Computed values

| Crystal | Symmetry | Case | Theory | Remark | Result |
|---|---|---|---|---|---|
| thallium magnesium zinc hydride Tl2MgZnH6 | #225 | +0.8% biaxial strain in the (110) plane | PBE | doubtful | orientationally averaged effective hole mass (harmonic average) 0.671 m₀ |
| NbHf5CN5 | #156 | at 4 GPa | PBE | - | volumetric change -1.450 % |